Calculated properties

A sheet of Br4CrCu [No. 10] (1-layer) was studied in r2SCAN+rVV10, where its density of states within about 0.2 eV of the Fermi level equals 0.626 states/eV per atom, its spin polarisation near the Fermi level equals -1.92 % and its largest spin moment on one atom equals 2.986 μB.
GeO6Si2 [No. 21] was studied in HSE, where its theoretical band gap equals 6.54 eV.
Within PBE0, Ti replacing Cr in cadmium selenochromite (CdCr2Se4) [No. 141] (1/8 substitution) is found to have a theoretical gap between filled and empty levels of 1.822 eV, a net spin moment of the cell of 22 μB and a largest spin moment on one atom of 3.251 μB.
Within r²SCAN, antifluorite diiridium phosphide is found to have a density of states within about 0.4 eV of the Fermi level of 0.306 states/eV per atom.